Calculated properties

At the DFT (PBEsol) level, RbNa2CuO2 (I4/mmm) shows a polarization-averaged long-wavelength refractive index of 1.894 and a birefringence Δn (ne − no) of 0.054.